Task: estimate the r2SCAN result for a (100) film of Fe3Pt (about 7 Å thick, with Mo for the outermost Fe) (remark: doubtful).
Answer: work function Φ 4.9 eV

Task: estimate the PBEsol result for the Ni3Zn2Zr(10-10) surface (P-3m1) (7.2 Å film).
Answer: work function Φ 3.6 eV

Q: What does optB88-vdW give for the (010) surface of TaPd6Cu5 (Cmmm) (17.6 Å film)?
A: The work function Φ is 4.9 eV.

Q: What does LDA give for the CoCu4Pt(10-10) surface (P-3m1) (9.0 Å film)?
A: The work function Φ is 4.9 eV.

Task: estimate the PBEsol result for the RuTaTi4(010) surface (C2/m) (8.9 Å film).
Answer: work function Φ 4.5 eV

Q: What does r2SCAN give for the CMoN2Nb3(010) surface (Immm) (10.9 Å film)?
A: The work function Φ is 3.5 eV.

Q: What does PBEsol give for the AgNiZn4(100) surface (C2/m) (8.6 Å film)?
A: The work function Φ is 3.8 eV.

Task: estimate the HSE06 result for the (100) surface of ZrMo4 (I4/m) (14.3 Å film).
Answer: work function Φ 4.3 eV

Task: estimate the PBEsol result for the Ru5Ta2V(100) surface (Pbam) (8.0 Å film).
Answer: work function Φ 4.3 eV

Task: estimate the r2SCAN result for the CuGaPt2(100) surface (I4/mmm) (4.0 Å film).
Answer: work function Φ 5.0 eV

Q: What does r2SCAN give for the La2Sr(10-11) surface (P-3m1) (15.5 Å film)?
A: The work function Φ is 2.6 eV.

Task: estimate the r2SCAN+SOC result for the AuNbRh(110) surface (I4mm) (9.5 Å film).
Answer: work function Φ 4.8 eV

Q: What does LDA give for the AlGe2Pd7(100) surface (I4/mmm) (4.0 Å film)?
A: The work function Φ is 4.8 eV.

Task: estimate the r2SCAN+SOC result for the GaSc3(10-10) surface (P6_3/mmc) (10.7 Å film).
Answer: work function Φ 3.2 eV

Q: What does r2SCAN+SOC give for the AuCu3(100) surface (I4/mmm) (3.7 Å film) (remark: doubtful)?
A: The work function Φ is 4.9 eV.

Task: estimate the rVV10 result for a 2D slab of Mn2SSe2 (R-3m) (1 layer).
Answer: work function Φ 5.4 eV

Task: estimate the r2SCAN result for the La3PSe2(001) surface (Immm) (6.4 Å film) (remark: doubtful).
Answer: work function Φ 2.5 eV

Task: estimate the WC result for the (110) surface of Ba2SrCa (P4mm) (6.8 Å film).
Answer: work function Φ 1.0 eV

Task: estimate the HLE17 result for the CuPd2Zr(001) surface (Pmmn) (9.7 Å film).
Answer: work function Φ 4.0 eV

Task: estimate the LDA result for the (100) surface of IrAlO4 (Cmmm) (6.2 Å film).
Answer: work function Φ 7.3 eV

Task: estimate the HSE06 result for the AlCo2Mo(110) surface (Fm-3m) (8.2 Å film) (remark: doubtful).
Answer: work function Φ 5.0 eV

Q: What does HSE06 give for the (110) surface of Mn2FeAs (F-43m) (6.0 Å film) (remark: doubtful)?
A: The work function Φ is 4.2 eV.

Q: What does SG4 give for the CuNb5Pt4(110) surface (P4/mmm) (3.9 Å film)?
A: The work function Φ is 4.2 eV.

Q: What does SOGGA give for the AsRhS(100) surface (Pmn2_1) (9.1 Å film)?
A: The work function Φ is 5.0 eV.

Task: estimate the PBEsol result for the Al5Cu(110) surface (Pmmm) (9.0 Å film).
Answer: work function Φ 3.9 eV

Q: What does r2SCAN give for a (100) film of Ni5Ge (about 11 Å thick, with Pt for the outermost Ni) (remark: doubtful)?
A: The work function Φ is 5.2 eV.

Task: estimate the r2SCAN result for the Co2InNb2(101) surface (P4/mbm) (4.2 Å film).
Answer: work function Φ 3.6 eV

Q: What does BEEF-vdW give for the La2Rh2Zn(001) surface (C2/c) (11.5 Å film)?
A: The work function Φ is 3.6 eV.

Task: estimate the r2SCAN+D3(BJ) result for the (110) surface of Au4Ag3Sn2 (C2/m) (7.7 Å film).
Answer: work function Φ 4.5 eV

Q: What does HISS give for the HfScZn2(110) surface (Fm-3m) (9.3 Å film)?
A: The work function Φ is 4.1 eV.

Q: What does r2SCAN give for the MgNi2Zr(110) surface (Fm-3m) (4.4 Å film)?
A: The work function Φ is 3.7 eV.

Q: What does HSE06 give for the InMg3Pd2(110) surface (P4/mmm) (4.4 Å film)?
A: The work function Φ is 3.9 eV.